First-principles data

B3LYP predicts that Al2SnO5 (Cmcm) (on the lattice of Al2TiO5) has a computed smallest direct gap of 6.046 eV.

PBEsol on HSE06 bands + spin-orbit coupling gives BeZn2O3 (Imm2) an electron mobility at 300 K (mean over directions) of 207.1 cm²/(V s).

r²SCAN gives RhCu2Al4 (Cmmm) a density of states within about 0.2 eV of the Fermi level of 0.234 states/eV per atom, a shear modulus (Hill average) of 90.35 GPa, a Young's modulus (Hill average) of 223.5 GPa, a Poisson's ratio (Hill average) of 0.237, a longitudinal speed of sound in a polycrystal of 6.821 km/s and a transverse speed of sound in a polycrystal of 4.006 km/s.

r²SCAN predicts that LiSrP (P6_3/mmc) (remark: doubtful) has a computed band gap of 1.7 eV.